First-principles data

monoclinic BaZnTiF7 (space group P2_1/c) | r2SCAN+U | J_s 0.087 T
LiPuF6 (space group R-3) | r2SCAN+U | J_s 0.32 T